| crystal | symmetry | system | method | remark | result |
|---|---|---|---|---|---|
| Al | #225 | substitutional Pb solute on the Al site at a coherent (111) twin boundary | r²SCAN (VASP) | this method missed its lab check | Δγ per 1% of sites (dilute random solution estimate) -3.4 mJ/m² |
| YRh4B4 | P42/nmc | r2SCAN structure | HSE06 | - | resistivity–mean free path product for transport along a, constant-λ approximation 12.8 ×10⁻¹⁶ Ω m²; (ρ₀λ)_c, constant mean free path 17.2 ×10⁻¹⁶ Ω m²; constant-mean-free-path ρλ (harmonic mean over the three principal axes) 14.0 ×10⁻¹⁶ Ω m² |
| SiH3(NMe2) adsorbed on hydroxylated monoclinic HfO2(-111), with 2.3 terminal OH, 2.3 bridging OH and 2.3 H2O per nm² | - | coverage 0.76 per nm², intact | r²SCAN+rVV10 | - | E_def,surf 2.40 eV; deformation energy of the adsorbate 2.79 eV; adsorbate-slab interaction energy, excluding deformation energies -6.20 eV; nonlocal correlation contribution to the adsorption energy (dispersion) -0.56 eV |
| Be + Cs system (two neutral atoms in free space) | - | lowest state found, E(AB) − E(A) − E(B) | scalar-relativistic Hartree-Fock | not checked against measurements | interaction energy at a separation of 0.9 Å 89.89 eV; interaction energy at a separation of 1 Å 63.44 eV; interaction energy at a separation of 1.1 Å 45.09 eV; interaction energy at a separation of 1.2 Å 32.02 eV; interaction energy at a separation of 1.3 Å 22.74 eV; interaction energy at a separation of 1.4 Å 16.23 eV |